Computed values

formula & symmetry & case & theory & remark & result \\
\hline
CaMgMn₂O₄ & No. 31 & - & r²SCAN & - & shear modulus G 27 GPa; elastic modulus (E) 74 GPa \\
SrLaZrTaO₄N₂ & No. 7 & - & HSE & without LO-TO splitting & highest optical phonon frequency at Γ 951 cm^-1 \\
LiLaMg₂ & No. 131 & - & r²SCAN & - & formation energy per atom -0.1 eV per atom \\
Rb7Hf2Re3O12(BO3)4 & P-1 & no spin & r²SCAN & - & mean atomic volume 18 Å³ per atom \\
GaGe₂AsTe₆ & No. 146 & - & r2SCAN+rVV10 & - & ρ_calc 5.92 g/cm^3; E_hull (compound itself excluded from the hull) 33 meV per atom; crystal binding energy relative to isolated atoms 3.02 eV per atom \\
marcasite RuP₂ & - & - & r²SCAN & - & total magnetic moment per atom 0.0 μ_B/atom \\
Mg₃₀NiCrO₃₂ & No. 123 & - & r2SCAN+U & without scattering by spins & BTE-calculated LTC along the a axis at 300 K using r2SCAN+U 23.54 W m-1 K-1; b-axis κL at 300 K from the phonon BTE with r2SCAN+U 23.54 W m-1 K-1; r²SCAN+U Boltzmann transport lattice thermal conductivity κ_lat along [001] at 300 K 22.21 W m-1 K-1; lattice thermal conductivity along the most conductive direction at 300 K (BTE, r2SCAN+U) 23.54 W m-1 K-1; average κL at 300 K without isotope scattering (r2SCAN+U, phonon BTE) 23.80 W m-1 K-1 \\
ScHfPt6 & Fm-3m & - & r²SCAN & - & total magnetic moment per atom 0.0 μ_B/atom \\
LuMnCo₂ & No. 225 & - & a learned potential, at 300 K with vibrations, on a structure that the potential relaxed and DFT didn't & - & vibrationally corrected equilibrium volume at 300 K (machine learning interatomic potential) 14.76 Å³ per atom \\
Ni2Be2Si & P3m1 & (20-21) surface, no spin & r²SCAN & - & γ_surf 2.1 J m-2 \\
CuAu-ordered Ga2AsP & P-4m2 & - & r2SCAN's bands fitted to HSE06's (with spin-orbit coupling) & - & energy gap Eg of the band structure used, at the HSE06+SOC level 1.82 eV \\
KBa₁₁Ru₄H₂₄O₃F & No. 83 & - & r²SCAN & - & shear modulus G 28 GPa; elastic modulus (E) 73 GPa \\
ZrOS & No. 198 & carriers: holes & a model fitted to full electron-phonon transport (PBEsol, on bands fitted to HSE06's, with spin-orbit coupling) & - & optimised power factor S²σ for hole doping (directional mean, model calibrated on full matrix elements) 9.0 μW/(cm K²) \\
Zr₆PbTe & No. 200 & (111) facet & r2SCAN+rVV10 & - & work function 3.5 eV \\
YWN3 & Pna21 & - & r2SCANh & - & low-frequency dielectric constant 48 \\
CaMg₂Sn₂ & No. 164 & - & r2SCAN+rVV10 & - & spin polarization P of the electric current (P < 0 for minority spin) 0.00 %; Fermi velocity (RMS average) 6.96 10⁵ m/s; lowest plasma frequency ωp along any direction 3.69 eV; resistivity–mean free path product 16.9 10⁻¹⁶ Ω m²; resistivity × electron MFP, best axis 10.4 10⁻¹⁶ Ω m²; resistivity scaling figure of merit ρ0 × λ (worst axis) 24.5 10⁻¹⁶ Ω m² \\